Calculations on the gas-phase ion-pair formation e⁻ + AlH2Cl → AlHCl⁺ + H⁻ + e⁻ with CCSD(T)//ωB97X-D3(BJ) (remark: not checked against measurements) yield a thermodynamic energy threshold E$_{thr}$ at 0 K of 10.27 eV.

With rev-vdW-DF2//r²SCAN+rVV10, we obtain for the reaction Zr* + 4 F* + 4 HCOOH(g) → Zr vacancy + Zr(HCOO)4(g) + 4 HF(g) at a top Zr atom (originally bonded to 6 F) on (100)-oriented β-ZrF$_{4}$ surface (lateral cell area of 1.54 nm²) (remark: r2SCAN+rVV10 missed its lab check on which materials etch) a total reaction energy per atom removed of 3.60 eV.

With r²SCAN+rVV10//rev-vdW-DF2, we obtain for the decomposition of surface-bound Mo(C$_{2}$H$_{5}$)Cl$_{3}$ to surface-bound Mo(C$_{2}$H$_{4}$)Cl$_{3}$ and hydrogen adatom on Mo(110) (remark: the same calculation in rev-vdW-DF2 missed its lab check; a bond is so stretched that an adsorbate may be little more than its pieces) an activation barrier relative to the adsorbed reactant of 0.53 eV.

Calculations on the Ni$_{Ga}$ defect in β-Ga$_{2}$O$_{3}$ (octahedral Ga site, charge -1, 2 unpaired electrons, no free-carrier scattering, 1e20 defects/cm³, averaged over directions) with HSE06 (partly with r²SCAN force constants) + T-matrix and Boltzmann transport (remark: the same calculation in r2SCAN missed its lab check on dopants that give free carriers; the defect's scattering is probably a little low; leaves out scattering by the defect's spin or reorientation) yield a LTC at 300 K with the defect modelled solely by changes in interatomic force constants of 15.9 W/m·K.

Calculations on the O$_{i}$–C$_{i}$ center in 4H-SiC (space group P6$_{3}$mc) (4H, q = +1, Cs symmetry) with PBEsol at r²SCAN's lattice yield a mean C–C distance (defect C to 2 neighbours) of 1.450 Å and a d(O–C) at the defect of 1.458 Å.

Calculations on the cleavage of the Si–N bond by aqueous F⁻ in the Si(OH)$_{3}$-NHCH$_{3}$ cluster model of SiCN (1 M etchant, 3 more waters treated explicitly, associative channel) with ωB97M-V/SMD//B3LYP-D4 (remark: this method missed its lab check) yield a relative electronic energy of the pre-reactive complex (separated reactants set to zero) of -62.8 kJ mol⁻¹, an electronic energy change from the separated reactants to the first transition state (forming the Si-F bond) of -31.8 kJ mol⁻¹, an electronic energy ΔE of the first intermediate (an adduct) with the separated reactants as zero of -50.0 kJ mol⁻¹, an electronic energy of TS2 (H transfer) relative to the separated reactants of -35.1 kJ mol⁻¹, an electronic energy ΔE of intermediate 2 (adduct) referenced to the free reactants of -61.6 kJ mol⁻¹ and a relative electronic energy of TS3 (H transfer, separated reactants set to zero) of -53.6 kJ mol⁻¹.

Calculations on an inhibitor layer of benzenethiol (bound by PhSH + OH* → C6H5S* + H2O) on OH-terminated amorphous HfO$_{2}$ (6.7 OH nm⁻²) (lateral cell area: 1.19 nm²) with HSE06-D3(BJ)//r²SCAN+rVV10 (remark: r2SCAN+rVV10 missed its lab check on layers' densities and losses; one patch of a glass that a learned potential made) yield a differential reaction energy per molecule between coverages of 0 and 0.8 nm⁻² of -0.56 eV, a differential reaction energy per molecule between coverages of 0.8 and 1.7 nm⁻² of -0.46 eV, a differential reaction energy per molecule between coverages of 1.7 and 2.5 nm⁻² of -0.40 eV and a differential reaction energy per molecule between coverages of 2.5 and 3.3 nm⁻² of -0.28 eV.

With r²SCAN+rVV10, we obtain for perovskite SrTiO$_{3}$ with 1 Ti replaced by Mg and 2 Sr by La in a supercell of 4 formula units (minimum-energy configuration among those examined, symmetry P1, at zero applied stress) (remark: not checked against measurements) an average Mg–ligand bond length of 2.038 Å, a shortest Mg–X bond (X = any bonded atom) of 2.019 Å, an effective CN of Mg atoms of 6, a largest deviation of Mg from its ideal lattice site of 0.04 Å and a largest deviation of O from its ideal lattice site of 0.36 Å.

Calculations on a Cl atom (bonded to 3 Ru of the surface) of reacted SOCl2 (split into OS (on Ru) and 2 × Cl (on Ru)) on Ru(0001)-p(2×2)-O (θ = 1/4, hcp sites) (areal coverage of 0.99 per square nanometer) with r²SCAN+rVV10 (remark: other products may be lower) yield a shortest Cl–Ru bond length to the surface of 2.45 Å, a longest adsorbate–surface Cl–Ru bond of 2.51 Å and a height z (z = 0 at the top heavy atom of the adsorbate-free surface) of 0.8 Å.

Calculations on N on O's site in amorphous In2O3 (at an O site originally bonded to In at 2.15 Å, In at 2.17 Å, In at 2.20 Å, In at 2.33 Å) with r²SCAN (remark: a learned potential made the glass; not checked against measurements, and a related check on crystals missed; one site in one model) yield a transition level ε(-1/+1) measured from the VBM of 0.59 eV.

With scalar-relativistic r²SCAN, we obtain for a two-atom system of uncharged Ga and Tl in free space (μ < 0 if Tl is δ−, lowest-energy electronic solution found) a dipole moment μ at an interatomic distance of 2.4 Å of 0.64 D.

Calculations on the gas-phase dissociative ionization e⁻ + Si(vinyl) → Si⁺ + C2H3 + 2 e⁻ with ωB97M-V//ωB97X-D3(BJ) (remark: not checked against measurements) yield a thermodynamic energy threshold E$_{thr}$ at 0 K of 11.41 eV.

With r²SCAN, we obtain for an O atom (neighbours Ga at 1.91 Å (which has 3 O), Zn at 1.94 Å (4 O), Zn at 1.99 Å (4 O), In at 2.31 Å (6 O); 2.91 Å from the defect) at an O vacancy (charge +1; the missing O was bonded to 2 In and 1 Ga; nearest metals Ga at 1.9 Å, In at 2.2 Å, In at 2.3 Å, Zn at 2.9 Å and In at 3.7 Å) in amorphous oxide with a metal composition of In:Ga:Zn = 1:2:1 (remark: not checked against measurements; a learned potential made the glass; this form is never the stable one in HSE06) a ¹⁷O a$_{iso}$ of -51.1 MHz, a principal value of A(¹⁷O) with the smallest magnitude of -40.5 MHz, a ¹⁷O hyperfine coupling A$_{yy}$ (intermediate-magnitude principal value) of -40.7 MHz and an oxygen-17 principal hyperfine parameter A of largest magnitude of -72.1 MHz.

With r²SCAN, we obtain for the C$_{Si}$–C$_{Si}$ center in beta-Si$_{3}$N$_{4}$ (charge -2, Cs symmetry, local vibrational mode: the 3rd highest of 3 found about its light atoms, in a phonon gap) (remark: its lab check passed, but had no case like this; further local modes may be missing; may lie within the host's longitudinal optical band) a harm. freq. of 769 cm^-1, a harmonic vibrational frequency (84-site supercell, single k-point) of 761 cm^-1 and an ω$_{harm}$ (both defect ¹²C → ¹³C) of 762 cm^-1.

With PW6B95-D3(BJ)//ωB97X-D3(BJ), we obtain for Ru(CH$_{2}$CHCHCH$_{2}$)(CO)$_{2}$ + NH$_{3}$ → RuH(CH$_{2}$CHCHCH$_{2}$)(NH$_{2}$)(CO)$_{2}$ (gas phase, oxidative addition) (remark: the same calculation in ωB97M-V missed its lab check on activation energies; part of the path wasn't followed, so the barrier may be higher) an enthalpy of activation at 298 K (singlet pathway, from separated reactants) of 101.9 kJ mol⁻¹.

Calculations on NbZn$_{16}$ (space group Cmcm) with r²SCAN+rVV10//rev-vdW-DF2 (remark: not checked against measurements) yield an E$_{f}$ of -0.1 eV/atom.

Calculations on a Zn atom (bonded to 4 O; to 5 O without the defect; 2.24 Å from the defect) at an O vacancy (charge 0; the missing O was bonded to 1 In and 3 Zn; nearest metals In at 1.5 Å, Zn at 2.0 Å, Zn at 2.1 Å, Zn at 2.2 Å and Ga at 3.9 Å) in amorphous InGaZnO4 with LAK on r²SCAN geometries (remark: such values missed their lab check; a learned potential made the glass) yield a ⁶⁷Zn NMR quadrupolar coupling parameter C_Q of -15.9 MHz.

Calculations on thiophene adsorbed on α-cristobalite SiO2(101) with 2.4 OSiMe3 and 2.4 OH per nm² (molecularly adsorbed at 0.61 per nm²) with r²SCAN+rVV10 (remark: one of several forms of this termination) yield a net Bader charge of the adsorbate of 0.03 e and an E$_{vac}$(after adsorption) − E$_{vac}$(before adsorption) of -0.05 eV.

With r²SCAN+rVV10, we obtain for wurtzite GaN with Gd on 16.7% of the cation sites ((0001) film at -3% biaxial strain, one quasi-random Ga40Gd8N48 cell, uniform polarization reversal through the layered hexagonal structure) a half of the polarisation reversal 2P_s along the c-axis of 134.7 μC/cm², a mean distance moved by the anions relative to the cations of 1.391 Å and an anion effective charge Z$_{eff}$ averaged over its displacement of -2.87 e.

Calculations on CH3CH(CH2)OH adsorbed on Ir(111) with optB88-vdW//rev-vdW-DF2 (remark: the same calculation in rev-vdW-DF2 missed its lab check) yield a ΔE$_{f}$ (vs. CH$_{4}$(g), H$_{2}$O(g), H$_{2}$(g)) of 1.53 eV.

Calculations on Si at the Σ9 (221)[1$\bar{1}$0] symmetric tilt grain boundary in fcc Cu (solute in place of Cu, solute density per area 2.61 nm⁻²) with PBEsol + Landauer transport (remark: the same calculation in r2SCAN missed its lab check on pure metals' clean boundaries; may not be converged) yield a solute contribution to the specific grain boundary resistance of 0.034 fΩ m², a specific resistance (resistance × area) of 0.281 fΩ m², a mean electron reflection probability of 24.2 % and a Landauer conductance per unit cross-sectional area of 0.8636 ×10¹⁵ S/m².

With HSE06, we obtain for the V$_{S}$–O$_{S}$ center in zinc-blende ZnS (in the energetically most favorable arrangement on its migration route) (remark: not checked against measurements) a minimum eigenvalue of the elastic dipole tensor P(q = +2), electron chemical potential at the VBM (positive for a defect that expands the host) of -0.5 eV, a middle principal elastic dipole moment at charge +2, Fermi level at VBM (sign convention: positive expands the crystal) of -0.1 eV and a maximum eigenvalue of the elastic dipole tensor P$_{ij}$ for q = +2 and E$_{F}$ = E$_{VBM}$ (positive = expansive) of 2.9 eV.

With ωB97M-V//ωB97X-D3(BJ), we obtain for gaseous ZrCpF (name: (cyclopentadienyl)fluorozirconium) (remark: the singlet is spin-contaminated, so the true gap is probably about twice this) a S–T gap E$_{singlet}$ − E$_{triplet}$ (without ZPVE) of 0.11 eV.

Calculations on the first intermediate on the reaction profile for Al-Sb bond breaking in water with HCl as the etchant (AlSb represented by the Al(OH)$_{2}$(H$_{2}$O)-SbH$_{2}$ cluster) (3 further explicit waters, etchant at 1 mol/L, its parts already together, a path on which the metal first binds the new group; at this point: with the bond whole and a new group other than water on the metal) with ωB97M-V/SMD//B3LYP-D4 yield an Al–Sb(leaving group) Wiberg bond index of 0.91, a q$_{IAO}$(central Al) of 1.09 e, an IAO atomic charge on the departing Sb atom of -0.03 e and a Wiberg bond order of the new Al–Cl bond of 0.71.

Calculations on the gas-phase ion-pair formation e⁻ + Mo(NtBu)2Cl2 → Mo(NtBu)Cl2⁻ + NtBu⁺ (rearranged) + e⁻ with ωB97M-V//ωB97X-D3(BJ) (remark: not checked against measurements; a ground state's spin is unsure) yield a thermodynamic energy threshold E$_{thr}$ at 0 K of 8.59 eV.

With PBEsol on HSE06 geometries, we obtain for Cu on Zn's site next to interstitial H in wurtzite ZnO (space group P63mc) (charge +1, spin 1/2, about Cs symmetry, nucleus: Zn with 4 O at 1.97 to 2.02 Å, 3.56 Å from the atom with the most spin) an eQV_zz/h (⁶⁷Zn) of 6.94 MHz and an integrated spin magnetization in the atom's Voronoi volume of 0.010 electrons.

With r²SCAN+rVV10, we obtain for perovskite-phase LaScO$_{3}$ (pseudomorphic (001) layer, equibiaxial strain -3%, crystal symmetry P21/m) (remark: not checked against measurements) an average La–ligand bond length of 2.498 Å, a shortest La–X bond (X = any bonded atom) of 2.347 Å, an effective CN of La atoms of 6.7, a largest deviation of La from its ideal lattice site of 0.26 Å, an average Sc–ligand bond length of 2.070 Å and a shortest Sc–X bond (X = any bonded atom) of 2.037 Å.

Calculations on CaSi (space group Cmcm) (0.2 at.% Si-rich) with PBEsol + transition-state theory with r²SCAN vibrations (remark: the same calculation in r2SCAN missed its lab check on diffusion in compounds; a lower path may exist) yield an E$_{a}$ of the net-transport (non-tracer) diffusivity of Si along a at 300 °C of 1.48 eV, a log₁₀ of the a-axis Si diffusivity for net mass transport (not the tracer diffusivity) in cm²/s at 100 °C of -24.3, a log₁₀ of the a-axis Si diffusivity for net mass transport (not the tracer diffusivity) in cm²/s at 300 °C of -17.8 and a log₁₀ of the a-axis Si diffusivity for net mass transport (not the tracer diffusivity) in cm²/s at 400 °C of -15.7.

With PBEsol, we obtain for wurtzite Al0.67Sc0.33N with Be on 8.33% of the cation sites and O on 8.33% of the anion sites (stress-free, one quasi-random Al28Sc16Be4N44O4 cell, single domain) (remark: the same calculation in r2SCAN+rVV10 missed its lab check; uncertain, as one strain is very soft; functionals disagree widely) a piezoelectric coefficient d$_{33}$ of 29.7 pm/V.

With r²SCAN+rVV10, we obtain for wurtzite GaN doped with 16.7% Lu on the cation sites ((0001) film, +2% biaxial strain, one Ga$_{40}$Lu$_{8}$N$_{48}$ SQS) a Q$_{Bader}$(Ga), mean of 1.64 e, a Q$_{Bader}$(Lu), mean of 1.97 e and a Q$_{Bader}$(N), mean of -1.69 e.

Calculations on In on Y's site in YAG (Y3Al5O12) (space group Ia-3d) with DD-RSH-CAM (remark: a charge may not be stable; the carriers may be the host's own; the host's gap may be too wide) yield a transition level ε(+1/+2) measured from the VBM of 1.60 eV and a transition level ε(+1/+2) measured down from the CBM of 6.49 eV.

With PBEsol + Landauer transport, we obtain for the Cu(111)/Mo(110)/Cu(111) heterostructure (fcc/bcc/fcc, 4 atomic planes of Mo) (lowest layer named first, shared in-plane supercell holding 10:8:10 surface cells, peak strain 1.1%, angle between close-packed rows across the lower interface 6°, across the upper 6°, metal on both sides oriented alike) (remark: the same calculation in r2SCAN missed its lab check on sharp joins of pure metals; an idealized interface) a specific resistance (resistance × area) of 1.34 fΩ m², a mean electron reflection probability of 59.8 % and a Landauer conductance per unit cross-sectional area of 0.4459 ×10¹⁵ S/m².